Computed values

Calculations on an In atom (bonded to 5 O; 3.88 Å from the defect) at an O vacancy (charge 0; the missing O was bonded to 2 In and 1 Zn; nearest metals In at 1.7 Å, In at 2.0 Å, Zn at 2.6 Å, Ga at 3.4 Å and Ga at 3.7 Å) in InGaZnO4 in the amorphous phase with r²SCAN (remark: not checked against measurements; a learned potential made the glass; with the core hole its sign may differ) yield a ΔE_B(In 1s, initial state) with respect to the pristine-film In average of 0.16 eV and an initial-state ΔBE(In 1s) vs. the same atom without the defect of 0.09 eV.